Calculated properties

the orthorhombic YF$_{3}$(010)/monoclinic HfS$_{3}$(001) interface was studied in r2SCAN+rVV10 with HSE06 band edges, where its hole barrier from the film into the substrate equals -3.96 eV and its electron barrier from the substrate into the film equals 4.41 eV.
the orthorhombic PdF$_{4}$(110)/hexagonal Si$_{3}$N$_{4}$(11$\bar{2}$0) interface was studied in r2SCAN+rVV10 with HSE06 band edges, where its hole barrier from the film into the substrate equals 0.79 eV and its electron barrier from the substrate into the film equals -2.05 eV.
the tetragonal NaMgAs(001)/cubic PbSe(100) interface was studied in r2SCAN+rVV10 with HSE06 band edges, where its hole barrier from the film into the substrate equals -0.34 eV.
Within r2SCAN+rVV10 with HSE06 band edges, the rhombohedral SrZrN$_{2}$(10$\bar{1}$4)/orthorhombic BaZnF$_{4}$(010) interface is found to have a hole barrier from the film into the substrate of 5.57 eV and an electron barrier from the substrate into the film of -0.45 eV.